crystal, symmetry, case, method, remark, magnetic moment [μB/atom]
Fe₂NiB, Pnma, -, DFT-r2SCAN, -, 1.23
Fe3Co2Pt4, C2/m, -, DFT-r2SCAN, -, 1.62
Ba₂MnB₂O₆(010) surface, C2/m, 8.0 Å slab, DFT-r2SCAN, not the ground state, 0.45
Fe5Al4Si, P4/mmm, -, DFT-PBEsol, -, 0.25